When Ta incorporated on the Hf sublattice neighboring C incorporated on the O sublattice (Ta_{Hf}–C_{O}) in ordered Hf0.5Zr0.5O2 (Pc) (ordered alloy, ground-state structure in each charge state) is calculated with DD-r2SCAN (remark: not checked against measurements), the P_min (q = -1, E_F at VBM), lowest principal value of the elastic dipole tensor P_ij (P > 0 for expansion) is 0.7 eV, the middle eigenvalue of the elastic dipole tensor, charge state -1, E_F at the valence band maximum (positive for lattice expansion) is 5.8 eV and the elastic dipole tensor, max. principal value (q = -1, E_F at VBM, > 0 for expansion) is 7.3 eV.
We ran DD-r2SCAN on Hf incorporated on the Al sublattice neighboring F incorporated on the O sublattice (Hf_{Al}–F_{O}) in α-alumina (ground-state configuration in each charge state) (remark: not checked against measurements) and found that its lowest principal elastic dipole moment at charge 0 (positive sign: defect expands the lattice) is 22.9 eV, its intermediate eigenvalue of the elastic dipole tensor in charge state 0 (positive for lattice expansion) is 33.2 eV and its largest principal value of the elastic dipole tensor in charge state 0 (positive for lattice expansion) is 36.2 eV.
We ran DFT (r2SCAN) on Ti incorporated on the Hf sublattice neighboring Al incorporated on the Hf sublattice (Ti_{Hf}–Al_{Hf}) in orthorhombic hafnium oxide (HfO2) (Pca21) (ground-state configuration in each charge state) (remark: not checked against measurements) and found that its P_min (q = -1, E_F at VBM), lowest principal value of the elastic dipole tensor P_ij (P > 0 for expansion) is -15.0 eV, its middle eigenvalue of the elastic dipole tensor, charge state -1, E_F at the valence band maximum (positive for lattice expansion) is -5.5 eV and its elastic dipole tensor, max. principal value (q = -1, E_F at VBM, > 0 for expansion) is 0.2 eV.
We ran DFT (r2SCAN) on Sn on Si's site next to Zn on Si's site in diamond cubic Si (Fd-3m) (in its lowest form at each charge) and found that its P_min (q = -1, E_F at VBM), lowest principal value of the elastic dipole tensor P_ij (P > 0 for expansion) is 1.7 eV, its middle eigenvalue of the elastic dipole tensor, charge state -1, E_F at the valence band maximum (positive for lattice expansion) is 10.4 eV and its elastic dipole tensor, max. principal value (q = -1, E_F at VBM, > 0 for expansion) is 10.4 eV.
We ran hybrid DFT (HSE06) on an interstitial H atom neighboring a Ga-on-As antisite (H_{i}–Ga_{As}) in cubic gallium arsenide (ground-state configuration in each charge state) (remark: the spin is unsure) and found that its P_min (q = +1, E_F at VBM), lowest principal value of the elastic dipole tensor P_ij (P > 0 for expansion) is 1.1 eV, its middle eigenvalue of the elastic dipole tensor, charge state +1, E_F at the valence band maximum (positive for lattice expansion) is 9.5 eV and its elastic dipole tensor, max. principal value (q = +1, E_F at VBM, > 0 for expansion) is 11.1 eV.
When S on C's site next to a vacancy of Si in 4H-SiC (P63mc) (in its lowest form at each charge) is calculated with DFT (r2SCAN) (remark: not checked against measurements), the P_min (q = -1, E_F at VBM), lowest principal value of the elastic dipole tensor P_ij (P > 0 for expansion) is 6.5 eV, the middle eigenvalue of the elastic dipole tensor, charge state -1, E_F at the valence band maximum (positive for lattice expansion) is 9.6 eV and the elastic dipole tensor, max. principal value (q = -1, E_F at VBM, > 0 for expansion) is 17.8 eV.